| Crystal | Space group | Method | Calculated energy band gap [eV] |
|---|---|---|---|
| GaAl2Sb3 | C222 | DFT (r2SCAN) | 0.98 |
| ScW2Al4 | I4/mmm, tetragonal | DFT (r2SCAN) | 0.00 |
| ordered Si0.5Ge0.5TeI | P-1, triclinic | evGW0@r²SCAN | 1.72 |
| ordered ZnS0.25Te0.75 | Amm2, orthorhombic | evGW0@r²SCAN | 1.69 |